Simulation summary

At the optB88-vdW//rev-vdW-DF2 level, the reaction Ti(CH3NCH2)(N(CH3)2)* → Ti(N(CH3)2)* + CH3NCH2* on Si/Ti-terminated Ti5Si3(0001) (remark: the same calculation in rev-vdW-DF2 missed its lab check; the program warned about an electronic state) shows an activation energy (Ea) relative to the adsorbed reactant state of 0.79 eV.

At the G0W0@r2SCAN + r2SCAN relaxation energies level, Ag_Zr in HZO (HfZrO4) (Cmmm, no. 65) (remark: less sure for a partly filled d or f shell; a charge may not be stable; the host's gap may be too narrow; not converged with the cell's size; not checked against measurements) shows a (+1/0) charge transition level above the VBM of 0.94 eV.

According to r2SCAN on HSE06 geometries, the (W_Hf–S_O) defect complex in monoclinic hafnium dioxide (charge -1, spin 3/2, on the O site with 3 Hf at a mean 2.08 Å, about C1 symmetry, nucleus: O with 1 W at 2.08 Å and 3 Hf at 2.08 to 2.19 Å, 2.08 Å from the atom with the most spin) (remark: in a test radical the isotropic part was over 25% off the all-electron value) has an isotropic part of the ¹⁷O hyperfine tensor of -4.26 MHz and an axial component of the ¹⁷O hyperfine tensor, (A∥ − A_iso)/2 of 1.71 MHz.

At the HSE06-D3(BJ)//r2SCAN+rVV10 level, the etch step F2(g) → F (on a further Si) + F (on the site's neighbour Si), with the surface's P-Si and Si-Si parted (the first reaction of F2 near the Si-Si back bond of (*Si)2(*SiF)SiF; doped with P; P in place of a subsurface Si, two bonds from the site) on F-terminated Si(100)-(2×1) (one F per dimer atom) (1.18 nm² cell) (remark: a state is metallic, and so sensitive to the k-mesh; its electronic state is in doubt; its k-points omit Γ, so the gap may be too wide) shows a calculated HOMO–LUMO gap of the thin slab before the step, including surface states of 0.00 eV.